Relaxed structures from a DFT study of an O vacancy near the interface of Al2O3 on In-terminated InP(001)

They can include metastable forms and reference structures, such as a clean host or a free molecule. Learned potentials proposed many of the starting structures, and made any amorphous part.

A periodic cell (Al116H4In112O195P96), relaxed in HSE06:
523
Lattice="11.8136 11.8136 0 -11.8136 11.8136 0 0.3338 0.4991 31.6408" pbc="T T T"
In -5.387 5.699 0.009
In -2.834 3.052 0.142
O -3.969 10.804 0.095
O 7.856 10.814 0.101
In -11.304 11.949 0.058
In 0.495 11.952 0.077
In -5.396 17.527 0.054
In 2.743 3.316 0.221
In -0.322 6.303 0.163
In -2.821 14.877 0.211
In 2.735 15.138 0.232
In -0.322 18.13 0.165
In -5.752 11.842 0.428
In 6.064 11.841 0.434
In -2.905 9.215 0.883
In 8.914 9.225 0.896
In -8.883 9.099 0.97
In 2.921 9.104 0.996
P 4.507 4.735 1.582
P 4.512 16.554 1.567
P -1.529 4.645 1.692
P -4.404 13.572 1.721
P 7.415 13.582 1.703
P -1.512 16.48 1.719
P 1.54 1.711 1.812
P 1.356 7.419 1.845
P -4.5 7.471 1.77
P 7.321 7.484 1.791
P 1.535 13.53 1.823
P 1.361 19.239 1.841
P -1.194 10.763 1.858
P 10.633 10.77 1.854
P -7.27 10.631 2.041
P 4.544 10.636 2.05
In 5.899 15.078 3.149
In 0.007 3.196 3.179
In 3.055 6.078 3.225
In -2.851 12.106 3.218
In 8.967 12.117 3.205
In 0.012 15.013 3.2
In -5.917 15.075 3.162
In 3.06 17.893 3.218
In -2.965 6.086 3.254
In 0.035 9.109 3.315
In -2.963 17.91 3.275
In 0.042 20.928 3.314
In -5.838 8.984 3.36
In 5.974 8.992 3.374
In -8.844 12.143 3.379
In 2.969 12.148 3.386
P -1.445 1.776 4.746
P -4.433 4.639 4.74
P 1.536 4.623 4.688
P -1.458 7.581 4.718
P -4.322 10.563 4.693
P 7.498 10.574 4.69
P 4.532 13.594 4.748
P 1.544 16.444 4.693
P -4.433 16.453 4.748
P -1.45 19.404 4.726
P -7.392 7.586 4.782
P 4.419 7.587 4.787
P -10.266 10.564 4.792
P 1.543 10.563 4.79
P -7.286 13.587 4.751
P -1.448 13.587 4.752
In 0.028 0.256 6.194
In -2.93 3.203 6.227
In 2.998 3.194 6.218
In -5.87 6.127 6.227
In 0.068 6.126 6.168
In 5.941 6.128 6.232
In -2.892 9.087 6.205
In 8.923 9.095 6.207
In -5.82 12.039 6.176
In 5.995 12.043 6.174
In 0.028 12.067 6.197
In -2.93 15.017 6.233
In 3.004 15.01 6.221
In 0.073 17.944 6.173
In -8.811 9.102 6.268
In 2.999 9.103 6.269
P 1.523 1.711 7.683
P -1.421 4.676 7.674
P 4.466 4.661 7.706
P -4.387 7.625 7.68
P 1.51 7.605 7.693
P 7.428 7.629 7.679
P -7.307 10.588 7.689
P -1.429 10.572 7.68
P 4.507 10.59 7.685
P 10.387 10.577 7.682
P -4.381 13.512 7.701
P 1.524 13.525 7.682
P 7.435 13.515 7.699
P -1.419 16.491 7.676
P 4.47 16.477 7.707
P 1.514 19.422 7.697
In -2.892 6.157 9.147
In -2.892 17.973 9.147
In 0.045 3.191 9.155
In 2.996 6.141 9.167
In -5.853 9.098 9.169
In 0.036 9.094 9.158
In 5.959 9.1 9.167
In -2.896 12.04 9.169
In 8.918 12.043 9.169
In -8.808 12.053 9.157
In 3.006 12.053 9.156
In -5.859 15.001 9.165
In 0.047 15.004 9.156
In 5.957 15.001 9.165
In 2.999 17.955 9.169
In 0.037 20.91 9.159
P -1.414 1.706 10.643
P -4.369 4.682 10.622
P 1.504 4.685 10.637
P -7.32 7.6 10.64
P -1.421 7.614 10.648
P 4.491 7.601 10.637
P -4.372 10.565 10.645
P 1.508 10.58 10.626
P 7.441 10.566 10.644
P -7.341 13.535 10.638
P -1.414 13.517 10.642
P 4.474 13.535 10.637
P -4.37 16.496 10.621
P 1.506 16.498 10.638
P -1.421 19.43 10.648
P 1.507 22.396 10.628
In -2.881 3.216 12.088
In 2.985 3.21 12.088
In -5.826 6.145 12.135
In 0.046 6.144 12.149
In 5.986 6.147 12.133
In -2.906 9.077 12.116
In 2.967 9.065 12.06
In 8.907 9.079 12.117
In 0.046 12.04 12.146
In 11.859 12.044 12.148
In -5.833 12.078 12.096
In 5.982 12.077 12.097
In -2.882 15.028 12.086
In 2.987 15.022 12.088
In 0.046 17.959 12.148
In 2.968 20.88 12.059
P -7.351 10.548 13.47
P 4.464 10.546 13.47
P 1.5 1.779 13.586
P -1.418 4.648 13.626
P 4.482 4.655 13.575
P -4.32 7.584 13.639
P 1.517 7.64 13.621
P 7.491 7.586 13.638
P -1.463 10.552 13.608
P 10.35 10.556 13.609
P -4.354 13.58 13.559
P 1.503 13.587 13.583
P 7.46 13.58 13.559
P -1.417 16.462 13.622
P 4.485 16.466 13.575
P 1.518 19.456 13.619
In -8.782 12.061 14.908
In 3.034 12.057 14.909
In 3.001 6.115 15.04
In -5.831 9.167 14.956
In 5.983 9.169 14.961
In 3.003 17.93 15.036
In -0.046 9.035 15.113
In -2.906 12.102 15.052
In 8.91 12.107 15.056
In -5.869 14.993 15.062
In 5.945 14.99 15.064
In -0.041 20.857 15.109
In 0.025 3.196 15.164
In -2.857 6.079 15.169
In 0.029 15.008 15.156
In -2.859 17.893 15.163
P 4.603 7.584 16.432
P 1.409 10.742 16.373
P -7.17 13.287 16.443
P 4.645 13.282 16.446
P 4.602 19.4 16.43
P 1.405 22.566 16.375
P -4.544 10.766 16.456
P 7.271 10.772 16.459
P 1.562 4.694 16.589
P -1.414 13.463 16.629
P 10.397 13.466 16.641
P -4.388 16.395 16.628
P 7.425 16.392 16.63
P 1.565 16.506 16.579
P -1.316 7.451 16.733
P -1.317 19.27 16.721
In 2.957 9.107 17.444
In 2.957 20.928 17.436
In -3.014 9.106 17.525
In 8.809 9.117 17.523
In -8.774 14.74 17.653
In 3.043 14.741 17.651
In -5.509 6.428 17.959
In 6.31 6.433 17.963
In -2.989 14.785 18.142
In 0.309 0.45 18.178
In 0.309 12.256 18.162
In 8.819 14.786 18.156
O 1.487 7.94 18.367
In 0.476 17.973 18.443
O 1.488 19.757 18.352
In 0.491 6.149 18.474
In -5.779 12.151 18.452
In 6.035 12.152 18.463
O -4.538 8.104 18.585
O 7.284 8.111 18.574
O 1.499 2.031 18.785
O 1.496 13.839 18.768
O -4.045 13.193 19.123
O 7.756 13.205 19.146
O -7.405 15.125 19.156
O 4.414 15.113 19.158
H -2.231 4.034 19.284
O -9.133 10.122 19.301
O 2.683 10.117 19.308
O -3.194 10.206 19.348
O 8.621 10.215 19.347
H -2.221 15.846 19.268
O 3.333 5.971 19.693
O -7.515 12.48 19.738
O 3.354 17.784 19.672
Al 1.307 20.794 19.746
Al 1.308 8.982 19.756
O -6.185 10.249 19.807
O 5.628 10.245 19.803
O 4.305 12.476 19.758
O 0.68 4.585 19.923
Al -4.689 9.281 19.912
Al 7.127 9.282 19.904
O 0.676 16.396 19.888
Al 4.561 4.812 20.008
O -0.397 9.325 20.008
Al 4.568 16.614 20.004
O -5.792 17.646 19.958
O 6.042 17.619 19.957
O -0.395 21.156 19.998
O -0.3 11.769 20.074
O 11.504 11.79 20.087
Al 1.097 14.721 20.23
Al 1.104 2.907 20.252
Al -1.727 10.628 20.319
Al 10.085 10.648 20.323
Al -7.851 10.833 20.318
Al 3.965 10.827 20.325
O -0.106 6.926 20.635
O -0.092 18.754 20.6
Al -7.459 14.028 20.735
Al 4.351 14.026 20.747
Al -3.868 13.201 20.935
O -0.428 2.455 21.005
Al 7.932 13.214 20.96
O -0.424 14.252 20.997
O 2.244 8.312 21.113
O -5.586 13.955 21.092
O 6.22 13.97 21.126
Al 3.056 18.6 21.145
O 2.253 20.126 21.097
O 2.578 2.921 21.242
Al 3.059 6.792 21.167
O 2.565 14.726 21.224
O -2.307 12.232 21.323
O 9.495 12.249 21.338
Al 0.413 5.48 21.412
O -4.687 8.211 21.373
O 7.137 8.213 21.359
Al 0.416 17.301 21.371
Al -5.646 6.69 21.53
Al -0.873 8.317 21.503
Al -0.863 20.143 21.488
Al 6.175 6.697 21.552
O -2.273 9.524 21.605
O -7.071 15.803 21.584
O 4.719 15.804 21.588
O -2.269 21.357 21.607
O -3.301 14.833 21.664
O 8.499 14.856 21.695
Al -0.467 12.584 21.777
Al 11.333 12.602 21.808
O -8.661 10.638 21.983
O 3.149 10.634 21.988
Al -1.589 3.239 22.128
O -4.531 11.932 22.122
O 7.269 11.932 22.134
Al -1.582 15.048 22.114
Al -5.148 15.445 22.081
Al 6.661 15.46 22.129
O 2.074 17.44 22.125
O 4.509 18.697 22.135
O 2.079 5.637 22.156
O 4.516 6.897 22.158
O -7.558 12.955 22.32
O 4.24 12.963 22.345
O -0.932 4.869 22.405
O -0.908 16.673 22.362
O -10.607 12.699 22.546
O 1.201 12.699 22.548
O -4.858 17.197 22.476
O 6.88 17.228 22.547
Al 3.043 4.06 22.613
O -1.99 7.366 22.629
Al 2.123 9.245 22.633
Al 3.023 15.869 22.587
O -1.963 19.19 22.608
Al 2.135 21.057 22.621
Al -3.379 8.548 22.673
O 0.306 9.04 22.683
Al -3.371 20.356 22.658
O 0.321 20.852 22.67
Al -5.885 12.857 22.787
Al 5.917 12.855 22.808
Al -2.896 11.497 23
Al 8.913 11.478 23.003
Al -8.986 12.132 22.985
Al 2.816 12.119 22.996
O 10.808 11.435 23.21
O -1.003 11.455 23.21
O -0.886 2.268 23.436
O -0.887 14.109 23.452
O -5.338 14.461 23.536
Al -1.623 6.003 23.65
O 6.46 14.454 23.571
Al -1.652 17.771 23.623
O 1.56 3.71 23.761
O 2.837 8.096 23.799
O -3.314 9.963 23.85
O 1.57 15.516 23.758
O 2.854 19.897 23.778
Al 0.994 2.022 23.949
O 4.12 4.751 23.87
O 8.478 9.937 23.85
O 4.102 16.542 23.868
Al 3.734 6.546 23.98
O 7.522 7.646 23.969
O -4.252 7.689 24.017
Al -0.085 10.205 23.976
Al 0.981 13.836 23.952
Al 3.779 18.355 23.967
Al -0.079 22.004 23.974
Al -4.187 17.706 24.075
Al -4.64 5.998 24.245
O 1.741 10.321 24.236
O -3.043 12.909 24.154
O 8.776 12.885 24.155
O 1.747 22.122 24.235
O -2.94 5.179 24.45
O 2.733 13.02 24.546
O -9.05 13.065 24.52
O -0.154 6.339 24.598
O -5.708 12.225 24.563
O 6.101 12.209 24.582
O -0.167 18.135 24.584
Al -4.549 13.536 24.778
Al 7.276 13.512 24.796
Al 1.115 5.074 24.873
Al 1.126 16.897 24.851
O 5.267 18.64 24.864
O 5.133 6.768 25.004
Al -1.588 13.438 25.089
Al 10.233 13.43 25.099
Al 2.355 20.759 25.242
Al -3.685 8.945 25.285
Al 8.085 8.907 25.273
Al 2.351 8.968 25.263
O -4.883 16.63 25.311
O 0.206 1.411 25.401
O 2.544 5.921 25.394
O -0.862 9.556 25.412
O 0.191 13.264 25.426
Al 4.98 16.355 25.387
Al -6.723 16.598 25.373
O 6.721 16.556 25.412
O 2.56 17.742 25.376
O -0.872 21.333 25.399
O 6.292 9.525 25.595
O -5.499 9.561 25.59
O -2.467 19.344 25.744
O -2.414 7.579 25.753
Al -0.505 19.539 25.848
Al -3.362 4.112 25.9
Al -0.497 7.751 25.873
O -1.664 3.3 25.978
Al -5.783 11.242 26.047
Al -8.123 13.296 26.029
O -1.704 15.152 25.982
Al 5.333 8.132 26.106
Al -6.447 8.154 26.052
Al 6.033 11.217 26.061
Al 3.64 13.198 26.064
O 4.551 14.768 26.128
O -7.181 14.881 26.09
Al -3.39 15.853 26.069
O 7.768 14.29 26.235
O -4.104 14.257 26.268
O 1.192 8.306 26.386
O 3.667 8.776 26.395
O 0.976 16.089 26.439
O 1.197 20.099 26.365
O 3.686 20.553 26.357
O 0.983 4.268 26.456
O -2.135 12.279 26.496
O 9.686 12.259 26.495
O 4.53 11.813 26.745
O -7.275 11.875 26.712
O -3.26 9.713 26.888
O 8.544 9.693 26.871
Al -1.585 10.509 26.88
Al 10.222 10.496 26.865
Al 0.735 0.968 26.98
Al 0.699 12.793 27.004
O 4.453 17.128 27.006
Al 2.588 5.088 27.123
O 4.493 5.359 27.059
Al 2.57 16.891 27.129
Al -0.448 3.574 27.241
O -0.76 6.528 27.201
Al -2.523 6.632 27.234
O -5.291 7.447 27.248
O 0.202 11.178 27.242
Al -0.451 15.408 27.242
O -0.777 18.349 27.2
O 0.226 22.979 27.216
O 6.519 7.462 27.302
O 2.342 13.242 27.309
O -9.445 13.285 27.266
Al -2.541 18.457 27.258
O -3.212 5.04 27.436
O -4.919 12.043 27.423
O 6.896 12.069 27.41
O -3.206 16.856 27.515
Al -3.444 13.066 27.609
Al 8.383 13.094 27.591
Al 2.56 19.889 27.737
Al 2.553 8.09 27.763
Al -7.025 15.478 27.858
Al 4.764 15.451 27.885
O -0.299 1.978 28.036
O -0.333 13.814 28.045
O 1.898 6.42 28.106
O 1.888 18.23 28.099
Al -4.177 8.849 28.248
O 3.044 3.798 28.34
Al 5.514 6.335 28.324
Al 7.628 8.861 28.252
Al 5.514 18.129 28.262
O -1.031 9.427 28.417
O 3.023 15.599 28.355
O -1.031 21.245 28.407
Al -6.468 12.19 28.517
Al 5.35 12.17 28.534
O 4.119 19.351 28.532
Al 0.245 6.121 28.552
O 4.117 7.568 28.564
O -5.733 9.664 28.648
O -6.96 13.906 28.596
O 4.841 13.886 28.624
O 6.116 16.432 28.635
Al 0.235 17.952 28.553
O -2.998 7.465 28.656
O 6.074 9.695 28.659
O -3.305 14.49 28.736
O 8.522 14.491 28.744
O -5.684 16.442 28.672
O -3.002 19.291 28.678
Al 0.385 22.18 28.75
O -0.175 4.42 28.819
Al 0.37 10.376 28.776
O -0.173 16.247 28.817
O 1.974 21.337 28.837
O 1.957 9.533 28.865
Al 3.024 13.735 28.936
Al -8.779 13.757 28.903
Al 7.842 16.063 28.906
O 9.182 12.138 29.049
Al -3.977 16.056 28.986
O -2.643 12.132 29.057
O 3.653 11.948 29.334
O -8.158 11.953 29.3
Al -1.192 13.045 29.428
Al 10.645 13.028 29.409
Al -6.67 8.538 29.564
Al 5.146 8.568 29.589
Al -1.821 8.392 29.667
O 8.464 9.556 29.746
Al -1.824 20.227 29.671
O -0.357 7.099 29.807
O -3.35 9.537 29.75
O -0.354 18.933 29.809
O -5.748 7.066 29.942
Al -8.81 10.51 29.942
O -0.055 11.722 29.905
O -0.034 23.519 29.889
O 6.059 7.09 29.987
Al 2.989 10.511 29.971
Al -3.827 11.191 29.977
Al 8.004 11.212 29.982
O -5.41 12.044 30.018
O 6.415 12.05 30.025
O 1.721 2.154 30.124
O 1.698 13.965 30.139
Al 0.547 3.489 30.17
Al 0.538 15.311 30.177
O -3.731 4.817 30.622
O -0.926 2.481 30.718
O -7.674 9.372 30.694
O 4.139 9.39 30.723
O -0.945 14.317 30.728
O -3.734 16.625 30.683
H -7.55 14.87 30.841
H 4.237 14.862 30.842
O 1.263 4.728 31.198
O 1.254 16.55 31.203
O -1.454 8.438 31.419
O -9.701 10.852 31.411
O 2.092 10.851 31.436
O -1.459 20.26 31.424
